interstitial H in amorphous In-Zn oxide (In:Zn = 1:1), 162-atom sample no. 1; DD-PBE0 (remark: a learned potential made the glass; not checked against measurements); charge transition level ε(+1/-1) below the CBM using the lowest-energy site of each charge state (-1 state restricted to the hydride): -0.77 eV; EC − ε(+1/-1) with each charge state at its lowest-energy site: -0.10 eV
gas-phase reaction TiCp(OMe)3 → TiCpH(OMe)2 + HCHO; transition-state theory on CCSD(T)//PBE0-D3(BJ) (remark: not checked against measurements); log10 of the HPL rate constant k∞ in s⁻¹ at 200 °C: -12.8; log10 of the HPL rate constant k∞ in s⁻¹ at 300 °C: -8.3; log10 of the HPL rate constant k∞ in s⁻¹ at 400 °C: -5.1
antipolar orthorhombic (Pbca) ZrO2 with Sr on 6.25% of the cation sites and compensating vacancies on 3.12% of the O sites, with the dopants filling adjacent cation planes in turn, normal to the polar phase's b axis, stress-free, Zr30Sr2O62 cell; HSE06 on r2SCAN+rVV10 geometries (remark: not checked against measurements); calculated VBM–CBM gap (counting any defect levels): 5.15 eV
Al3Sc (Pm-3m), Al on Sc's site paired with one Sc vacancy; RPBE (remark: the same calculation in r2SCAN missed its lab check on diffusion in compounds); Em: 3.03 eV; activation energy for diffusion (formation + migration), stoichiometric crystal at 300 °C: 5.65 eV; Em relative to the lowest metastable minimum on the path: 1.86 eV
gaseous bis(1-dimethylamino-2-methyl-2-propoxo)germanium (Ge(dmamp)2), C atom (bonded to 3 H and N; the lower in binding energy of 2 such; one of 2 alike), isolated molecule; HSE06 ΔSCF on r2SCAN+rVV10 geometries; binding energy Eb of the carbon 1s level with respect to the vacuum level on a scale anchored to one measured peak: 290.87 eV; C 1s binding energy shift relative to C bonded to 4 H in gas-phase CH4: 0.03 eV
non-crystalline SiO2 carrying 4.1 Si-CH3 terminations per nm² of surface, C atom (in a molecule with no bond to the surface; bonded to 2 O and C) of intact adsorbed CF3COOH, coverage 0.69 per nm²; r2SCAN ΔSCF on r2SCAN+rVV10 geometries (remark: not checked against measurements; one small patch, and a learned potential made the glass); initial-state C 1s CLS vs. C with 2 O and one C as nearest neighbors in CF3COOH vapor: -0.59 eV
amorphous mixed oxide of indium, gallium and zinc in the atomic proportions 4:1:1, O atom (neighbours In at 2.06 Å (which has 4 O), Ga at 2.14 Å (5 O), In at 2.19 Å (5 O), Zn at 2.28 Å (5 O); 2.59 Å from the defect) at an O vacancy (charge +2; the missing O was bonded to 3 In and 1 Ga; nearest metals In at 2.2 Å, In at 2.4 Å, Ga at 2.6 Å, In at 2.8 Å and In at 3.8 Å), 1 eV broadening, energy scale calibrated to ZnO's measured peak; r2SCAN with a full core hole (remark: such values missed their lab check; a learned potential made the glass); energy of the 5th of 5 peaks in the oxygen K-edge X-ray absorption spectrum: 546.1 eV
cubic trimolybdenum silicide (Mo3Si) (Pm-3n, No. 223), random substitution of silicon by molybdenum, 6.2 per 100 lattice sites, or 25% of the Si sites, atoms at rest, averaged over directions; PBEsol + Kubo-Greenwood (remark: not checked against measurements); ρ_res: 71.9 μΩ-cm; residual resistivity per unit defect concentration: 12 μΩ cm per % of sites
substrate-free ZrO2 film with a thickness of 6 cation layers, cut parallel to the (010) plane of the polar Pca21 crystal, polar axis c, with 1 HF taken up on each face per 27 Å² cell; one-shot HSE06 on r2SCAN+rVV10 orbitals and geometries (remark: not checked against measurements; sensitive to the arrangement of H; the k-mesh can miss a band edge); ionisation energy I (mean of top and bottom faces): 8.95 eV; χ (mean of both faces): 3.29 eV; calculated VBM–CBM gap (counting any surface states): 5.66 eV
C54 TiSi2(001) / 7 atomic planes of N-terminated rock-salt TaN(111) / C54 TiSi2(001) junction, listed from the bottom up, matched at 3:7:3 surface cells, strained by up to 0.4%, each crystal's close-packed rows turned from the last one's by 18° then 18°, with a the shortest axis and c the longest; RPBE (remark: the same calculation in r2SCAN missed its lab check; an idealized interface); W_adh of the upper TiSi2 on TaN: 0.83 J/m²
cubic gallium(III) phosphide (GaP) (F-43m, No. 216), undissociated screw dislocation, Burgers vector 1/2⟨110⟩, line along ⟨110⟩, lowest core structure found, dipole array with cores 19 Å apart; HSE06 on r2SCAN geometries (remark: this method missed its lab check); HOMO position above bulk Ev, bulk bandgap 2.23 eV: 0.28 eV; lowest unoccupied level relative to the bulk VBM (bulk band gap 2.23 eV): 1.94 eV
CH2CCH(ads) on the mixed Ni–Si termination of NiSi(010) (unit cell edges b < a < c); rev-vdW-DF2; shortest adsorbate-to-substrate C–Si bond distance: 1.90 angstrom; shortest adsorbate-to-substrate C–Ni bond distance: 2.16 angstrom; length of the C–H bond in the adsorbed state: 1.10 angstrom; longest C–C bond in the adsorbed species: 1.49 angstrom
4H-carborundum (P6_3mc, No. 186), N–O defect pair (N_i–O_i), 4H polytype, charge +2, spin 1/2, about Cs symmetry, nucleus: Si with 4 C at 1.85 to 1.90 Å, 2.77 Å from the atom with the most spin, mean of 2 alike; PBEsol on HSE06 geometries; atomic spin population (Voronoi partitioning): 0.035 electrons
gas-phase reaction HfCpCl3 + Si(NH2)4 → Hf(NHSi(NH2)3)CpCl2 + HCl, second reactant: a molecular model of an amino group; surface modeled: silicon nitride; ωB97X-D3(BJ); H-Cl bond length in the second product (bond formed by the reaction): 1.28 angstrom; Mayer bond order of the new H-Cl bond in the second product: 0.99
the transition state of the gas-phase oxidative addition RhCl(PF3)2 + NH3 → RhH(NH2)Cl(PF3)2, singlet path; ωB97X-D3(BJ); breaking N–H bond length: 1.77 angstrom; MBO(N–H) for the breaking bond: 0.31; d(Rh–N) of the forming bond: 1.98 angstrom; Mayer bond order of the forming Rh-N bond: 0.80; d(Rh–H) of the forming bond: 1.55 angstrom; Mayer bond order of the forming Rh-H bond: 0.70
added molybdenum atom in amorphous SiO2 with OH/Si = 1/6, charge +1, mean over cells; r²SCAN (remark: the glass is a bond-switching model); Bader atomic charge of Mo at the migration starting point: 1.76 e; net spin moment at the initial site of the migration path: 3 μ_B; distance from Mo to its nearest atom at the start of migration: 1.76 angstrom; host strain energy at the start of the migration path: 6.83 eV